First-principles data

beta-trisilicon tetranitride (space group P6$_3$/m), $\mathrm{C_{Si}}$–$\mathrm{Hf_{Si}}$, charge -1, spin 1/2, about Cs symmetry, nucleus: N with 1 C at 1.38 Å, 1 Si at 1.69 Å and 1 Hf at 2.03 Å, 1.38 Å from the atom with the most spin | r²SCAN on HSE06 geometries (remark: in a test radical the isotropic part was over 25% off the all-electron value) | ¹⁴N isotropic hyperfine coupling constant -3.63 MHz | ¹⁴N dipolar HFCC A$_{dip}$ (A∥ = A$_{iso}$ + 2A_dip) 1.56 MHz
tantalum(III) nitride (space group P$\bar{6}$2m), $\mathrm{Ag_{i}}$ migration | DFT (r2SCAN) (remark: not checked against measurements) | migration barrier within the (001) plane 2.96 eV | 3D migration barrier 3.00 eV | true interstitial energy above the ground-state configuration on a host lattice site 0.63 eV | interstitial migration energy E$_m$ along a path that never takes a substitutional site 2.33 eV
4H-SiC (space group P63mc), P on Si's site next to interstitial F, 4H polytype, charge +1, spin 1/2, on the quasi-cubic site of Si, about C1 symmetry, nucleus: P with 4 C at 1.77 to 1.84 Å, part of the defect, 1.77 Å from the atom with the most spin | r²SCAN on HSE06 geometries (remark: this charge is never the stable one; the isotropic part lacks core polarization) | isotropic hfcc a(³¹P) -17.3 MHz | ³¹P anisotropic hyperfine coupling constant b (A∥ = a + 2b) -3.59 MHz
amorphous phase of In-Ga-Zn-O with 1:2:1 cation stoichiometry, O atom (bonded to 2 Ga and 2 Zn at 1.93 to 2.16 Å), pristine structure from quench run 5 | DFT (r2SCAN) (remark: such values missed their lab check; a learned potential made the glass) | ¹⁷O quadrupolar coupling constant C_Q -1.15 MHz | quadrupole asymmetry parameter η 0.80
monoclinic HfO2 (space group P21/c), Sr on Hf's site next to a vacancy of O, charge 0, on the O site with 3 Hf at 2.04 to 2.14 Å, atom: Sr with 7 O at 2.27 to 3.09 Å, part of the defect | HSE06 ΔSCF on r²SCAN geometries (remark: such values missed their lab check, which had only other elements) | Sr 3d binding energy minus that of strontium substituting for hafnium in charge state -2 1.55 eV
amorphous Al2O3 with 7.2 F per nm², C atom (bonded to H, 2 C and Co; one of 5 alike) of intact adsorbed CoCp(CO)2, coverage 0.90 per nm² | HSE06 ΔSCF on r²SCAN+rVV10 geometries (remark: not checked against measurements; one small patch, and a learned potential made the glass; the surface is metastable, as it has a lower form; a bond of the surface opens) | core-level C 1s binding-energy shift (relative to C bonded to H, 2 C and Co in gaseous CoCp(CO)2) 0.23 eV
extra H atom at an interstitial site near the amorphous La$_2$O$_3$/amorphous SiO$_2$ interface, in amorphous La$_2$O$_3$, 4.0 Å away from interface 1, relaxed coordination 1 × La + 1 × O in charge state +1 and 3 × La in charge state -1 | TASK (remark: one site in one model; a metastable level in HSE06; includes a wider rearrangement of the stack; the H stays a proton, with its electrons on the stack's own atoms; a charge may be bound only by the small cell; the same calculation in HSE06 missed its lab check) | (0/-1) charge transition level above the VBM of amorphous La$_2$O$_3$ 1.63 eV
gaseous TaCl2Br, name: bromodichlorotantalum | binary-encounter-Bethe (BEB) theory on G0W0 levels//ωB97X-D3(BJ) (remark: not checked against measurements; a ground state's spin is unsure) | Maxwellian electron-impact ionization rate coefficient at T$_e$ = 2 eV 6.8e-16 m³/s | Maxwellian electron-impact ionization rate coefficient at T$_e$ = 3 eV 4.7e-15 m³/s | Maxwellian electron-impact ionization rate coefficient at T$_e$ = 5 eV 2.7e-14 m³/s | Maxwellian electron-impact ionization rate coefficient at T$_e$ = 10 eV 1.3e-13 m³/s
amorphous phase of In-Ga-Zn-O with 5:1:6 cation stoichiometry, O atom (bonded to 3 In and 1 Zn; 2.94 Å from the defect) at interstitial H (charge -1; as H on metal; nearest metals Zn at 1.7 Å, In at 1.9 Å, Zn at 2.2 Å, Zn at 3.3 Å and Zn at 3.3 Å) | LAK on r²SCAN geometries (remark: such values missed their lab check; a learned potential made the glass; usually not the lowest form at this charge) | ¹⁷O quadrupolar coupling constant C_Q -1.56 MHz
the aqueous oxidation of the Ge-Si bond of GeH2-Si on an edge of a ten-atom cage cut from silicon and capped with H, as on a (100) face, with Si elsewhere (a cluster model of SiGe) by H2O2, 3 further explicit waters, etchant at 1 mol/L, an alternative to the lowest path found, one-step oxidation | PBE0-D3(BJ)/SMD//B3LYP-D4 (remark: this method missed its lab check; ωB97M-V's barriers for Ge and SiGe are far above those from measured etch rates) | free energy of activation ΔG$_{act}$ (25 °C, max. rise from reactants or any prior minimum) 131.0 kJ mol⁻¹
zinc-blende gallium monoarsenide, $\mathrm{Ga_{As}}$–$\mathrm{S_{As}}$, most stable configuration of each charge state | DD-r²SCAN | minimum eigenvalue of the elastic dipole tensor P(q = -1), electron chemical potential at the VBM (positive for a defect that expands the host) 0.4 eV | middle of the three eigenvalues of the elastic dipole P, charge state q = -1, Fermi level pinned at the VBM, P > 0 for expansion 1.0 eV | highest principal component of the elastic dipole tensor, P$_{max}$ (charge state -1, Fermi level at the valence band maximum, positive for expansion of the host) 1.6 eV
boundary diffusion of P in fcc Cu along the Σ11 (113)[1$\bar{1}$0] symmetric tilt boundary | RPBE (remark: the same calculation in r2SCAN missed its lab check) | migration energy of the P–vacancy pair on Cu sites along [1$\bar{1}$0] 0.50 eV | migration energy of the P–vacancy pair on Cu sites along [33$\bar{2}$] 0.69 eV | E$_m$ of the P interstitial/interstitialcy along [1$\bar{1}$0] 1.34 eV | E$_m$ of the P interstitial/interstitialcy along [33$\bar{2}$] 1.43 eV